1. twin boundary on the (31-42) plane of hcp Re: r2SCAN + Landauer transport (remark: this method missed its lab check; may not be converged) resistance–area product (RA) 1.71 fΩ m², average reflection probability R 66.3 %, area-normalized Landauer conductance 0.3875 ×10¹⁵ S/m²
2. asymmetric 33.6° grain boundary (-2 -13 5)/(-3 -3 2) (Σ33) in L12 Al3Sc: r2SCAN + Landauer transport (remark: this method missed its lab check on pure metals' clean boundaries; a lower structure may exist; a form of nearly equal energy has another resistance) resistance–area product (RA) 1.93 fΩ m², ⟨R⟩ for electrons impinging from the (-2 -13 5) grain 53.1 %, ⟨R⟩ for electrons impinging from the (-3 -3 2) grain 51.1 %, area-normalized Landauer conductance 0.2705 ×10¹⁵ S/m²
3. D023 Al3Zr(114) / 7.7 Cl atoms per nm² / D023 Al3Zr(114) junction, listed from the bottom up, close-packed rows parallel, the two leads twinned: r2SCAN + Landauer transport (remark: this method missed its lab check on sharp joins of pure metals; an idealized interface; a lower structure may exist) resistance–area product (RA) 7.80 fΩ m², average reflection probability R 74.8 %, area-normalized Landauer conductance 0.09591 ×10¹⁵ S/m²
4. Σ83 (992)[1-10] symmetric tilt grain boundary in bcc Mo: r2SCAN + Landauer transport (remark: this method missed its lab check; may not be converged) resistance–area product (RA) 0.771 fΩ m², average reflection probability R 47.5 %, area-normalized Landauer conductance 0.6163 ×10¹⁵ S/m²
5. the C11b MoSi2(110) / one sheet of h-BN / C11b MoSi2(110) junction, listed from the bottom up, matched at 1:3:1 surface cells, strained by up to 2.2%, close-packed rows parallel, taking the sheet's zigzag rows: LAK + Landauer transport (remark: the same calculation in r2SCAN missed its lab check on sharp joins of pure metals; an idealized interface; sensitive to the cell, as the crystal has few channels) resistance–area product (RA) 41.4 fΩ m², average reflection probability R 81.4 %, area-normalized Landauer conductance 0.01964 ×10¹⁵ S/m²
6. the bcc Mo(110) / L12 Al3Zr(111) junction, listed from the bottom up, matched at 12:3 surface cells, strained by up to 2.9%, close-packed rows parallel: r2SCAN + Landauer transport (remark: this method missed its lab check on sharp joins of pure metals; an idealized interface) resistance–area product (RA) 1.65 fΩ m², mean electron reflection probability for incidence from the lower Mo 67.7 %, R̄ (incident from the upper Al3Zr) 52.5 %, area-normalized Landauer conductance 0.3637 ×10¹⁵ S/m²
7. Σ19 (116)[1-10] symmetric tilt grain boundary in fcc Ir: PBEsol + Landauer transport (remark: the same calculation in r2SCAN missed its lab check; may include another fault beside the boundary; may depend on the cell's size) resistance–area product (RA) 0.637 fΩ m², average reflection probability R 56.8 %, area-normalized Landauer conductance 0.8910 ×10¹⁵ S/m²
8. N-terminated rock-salt TaN(111) / bcc W(110) junction, written bottom/top, 5:6 surface unit cells matched, mismatch strain up to 1%, each crystal twisted by 19° from the previous one (close-packed rows): LAK + Landauer transport (remark: the same calculation in r2SCAN missed its lab check on sharp joins of pure metals; an idealized interface) resistance–area product (RA) 2.33 fΩ m², mean electron reflectivity (incidence from the lower TaN) 82.1 %, average reflection probability R for electrons incident from the upper W side 58.1 %, area-normalized Landauer conductance 0.3001 ×10¹⁵ S/m²
9. contact between Al-terminated and Al2-terminated (110) faces of theta-phase CuAl2 with 8.2 fluorine atoms per square nanometer in between, bottom layer named first, in-plane close-packed directions parallel: r2SCAN + Landauer transport (remark: this method missed its lab check on sharp joins of pure metals; an idealized interface) resistance–area product (RA) 1.23 fΩ m², average reflection probability R 52.5 %, area-normalized Landauer conductance 0.4254 ×10¹⁵ S/m²
10. junction of (111)-oriented fcc copper with (11-20)-oriented P-3m1-phase Pt2Al3, written bottom/top, 20:3 surface unit cells matched, mismatch strain up to 1.1%, each crystal twisted by 14° from the previous one (close-packed rows): PBEsol + Landauer transport (remark: the same calculation in r2SCAN missed its lab check on sharp joins of pure metals; an idealized interface) resistance–area product (RA) 0.761 fΩ m², mean electron reflection probability for incidence from the lower Cu 59.4 %, R̄ (incident from the upper Pt2Al3) 9.23 %, area-normalized Landauer conductance 0.4506 ×10¹⁵ S/m²
11. Σ57 (871)[-111] symmetric tilt grain boundary in bcc W: LAK + Landauer transport (remark: the same calculation in r2SCAN missed its lab check) resistance–area product (RA) 1.28 fΩ m², average reflection probability R 47.4 %, area-normalized Landauer conductance 0.3709 ×10¹⁵ S/m²
12. asymmetric 46.4° grain boundary (12 -11 5)/(16 -3 -5) (Σ29) in CsCl-type RhAl: r2SCAN + Landauer transport (remark: this method missed its lab check on pure metals' clean boundaries; a form of nearly equal energy has another resistance) resistance–area product (RA) 4.53 fΩ m², ⟨R⟩ for electrons impinging from the (12 -11 5) grain 65.2 %, ⟨R⟩ for electrons impinging from the (16 -3 -5) grain 67.4 %, area-normalized Landauer conductance 0.1464 ×10¹⁵ S/m²
13. hcp Ru(0001) / Pnma Ru2Si(010) junction, written bottom/top, 12:2 surface unit cells matched, mismatch strain up to 2.6%, each crystal twisted by 5° from the previous one (close-packed rows): PBEsol + Landauer transport (remark: the same calculation in r2SCAN missed its lab check on sharp joins of pure metals; an idealized interface) resistance–area product (RA) 1.12 fΩ m², mean electron reflection probability for incidence from the lower Ru 70.4 %, R̄ (incident from the upper Ru2Si) 39.9 %, area-normalized Landauer conductance 0.4907 ×10¹⁵ S/m²
14. bcc Mo(001) / Al-terminated CsCl-type RuAl(001) junction, stack given from the bottom up, maximum strain 2.8%, parallel close-packed rows: LAK + Landauer transport (remark: the same calculation in r2SCAN missed its lab check on sharp joins of pure metals; an idealized interface) resistance–area product (RA) 3.57 fΩ m², mean electron reflection probability for incidence from the lower Mo 81.8 %, R̄ (incident from the upper RuAl) 82.7 %, area-normalized Landauer conductance 0.2302 ×10¹⁵ S/m²
15. MnP-type NiSi(010) / 4 atomic planes of rock-salt TiN(001) / MnP-type NiSi(010) junction, bottom layer first, near-coincidence cell with 5, 16 and 5 surface unit cells, strain no more than 3%, twist angles between neighbouring crystals' close-packed directions θ1 = 3°, θ2 = 3°: PBEsol + Landauer transport (remark: the same calculation in r2SCAN missed its lab check on sharp joins of pure metals; an idealized interface; a lower structure may exist) resistance–area product (RA) 3.62 fΩ m², average reflection probability R 67.6 %, area-normalized Landauer conductance 0.1867 ×10¹⁵ S/m²
16. the CsCl-type IrAl(110) / 3.2 O atoms per nm² / CsCl-type IrAl(110) junction, listed from the bottom up, close-packed rows parallel: r2SCAN + Landauer transport (remark: this method missed its lab check on sharp joins of pure metals; an idealized interface) resistance–area product (RA) 4.91 fΩ m², average reflection probability R 60.2 %, area-normalized Landauer conductance 0.1225 ×10¹⁵ S/m²
17. the asymmetric 59° grain boundary (-9 3 4)/(7 -1 -16) in C11b WSi2: r2SCAN + Landauer transport (remark: this method missed its lab check on pure metals' clean boundaries; a lower structure may exist; sensitive to the cell, as the crystal has few channels) resistance–area product (RA) 23.2 fΩ m², ⟨R⟩ for electrons impinging from the (-9 3 4) grain 75.4 %, ⟨R⟩ for electrons impinging from the (7 -1 -16) grain 78.8 %, area-normalized Landauer conductance 0.03321 ×10¹⁵ S/m²
18. Σ11 (441)/(-2-25)[1-10] asymmetric tilt grain boundary in CsCl-type NiAl: PBEsol + Landauer transport (remark: the same calculation in r2SCAN missed its lab check on pure metals' clean boundaries) resistance–area product (RA) 0.705 fΩ m², ⟨R⟩ for electrons impinging from the (441) grain 42.6 %, ⟨R⟩ for electrons impinging from the (-2-25) grain 42.0 %, area-normalized Landauer conductance 0.6001 ×10¹⁵ S/m²
19. Σ19 (331)[1-10] symmetric tilt grain boundary in fcc Rh: LAK + Landauer transport (remark: the same calculation in r2SCAN missed its lab check) resistance–area product (RA) 0.438 fΩ m², average reflection probability R 50.3 %, area-normalized Landauer conductance 1.149 ×10¹⁵ S/m²
20. the hcp Ru(0001) / CsCl-type RuAl(110) junction, listed from the bottom up, matched at 10:5 surface cells, strained by up to 2.5%, close-packed rows parallel: LAK + Landauer transport (remark: the same calculation in r2SCAN missed its lab check on sharp joins of pure metals; an idealized interface) resistance–area product (RA) 1.20 fΩ m², mean electron reflection probability for incidence from the lower Ru 68.4 %, R̄ (incident from the upper RuAl) 60.2 %, area-normalized Landauer conductance 0.5341 ×10¹⁵ S/m²
21. Σ11 (77-1)/(-5-57)[1-10] asymmetric tilt grain boundary in fcc Al: r2SCAN + Landauer transport (remark: this method missed its lab check) resistance–area product (RA) 0.409 fΩ m², ⟨R⟩ for electrons impinging from the (77-1) grain 35.4 %, ⟨R⟩ for electrons impinging from the (-5-57) grain 36.9 %, area-normalized Landauer conductance 0.8845 ×10¹⁵ S/m²
22. TiSi2 (C54) (210) twin boundary, lattice parameters ordered a < b < c: PBEsol + Landauer transport (remark: the same calculation in r2SCAN missed its lab check on pure metals' clean boundaries) resistance–area product (RA) 2.22 fΩ m², average reflection probability R 59.6 %, area-normalized Landauer conductance 0.2683 ×10¹⁵ S/m²
23. (41-52) twin boundary in WC-type WC: r2SCAN + Landauer transport (remark: this method missed its lab check on pure metals' clean boundaries) resistance–area product (RA) 7.72 fΩ m², average reflection probability R 67.8 %, area-normalized Landauer conductance 0.08780 ×10¹⁵ S/m²
24. stack of fcc iridium (111) topped by C40-phase VSi2 (0001), layers bottom-up, 3:1 surface cells, max. strain 2%, close-packed directions parallel: PBEsol + Landauer transport (remark: the same calculation in r2SCAN missed its lab check on sharp joins of pure metals; an idealized interface) resistance–area product (RA) 2.17 fΩ m², mean electron reflection probability for incidence from the lower Ir 86.4 %, R̄ (incident from the upper VSi2) 31.8 %, area-normalized Landauer conductance 0.2726 ×10¹⁵ S/m²